Q: What does transition-state theory on rev-vdW-DF2//r2SCAN+rVV10 (no better than guessing on published processes) give for the initial uptake of Mo(CO)6 after the inhibitor hexafluoroacetylacetone (enol) (100 Pa; a full layer wherever it stays) on clean Mo(110) compared with amorphous SiO2 with an OH density of 4.1 nm⁻² (precursor pressure of 10 Pa) (remark: this method missed its lab check on sticking probabilities; first steps on ideal surfaces, not a film's selectivity; one patch of a glass that a learned potential made; the slab has a lower form; this approach missed its lab check on selectivity; uptake on Mo(110) is rough)?
A: The log10 of the ratio of the uptake rate on Mo(110) to that on SiO2 at 150 °C is -32.3, the log10 of the ratio of the uptake rate on Mo(110) to that on SiO2 at 250 °C is -26.5 and the log10 of the ratio of the uptake rate on Mo(110) to that on SiO2 at 350 °C is -22.5.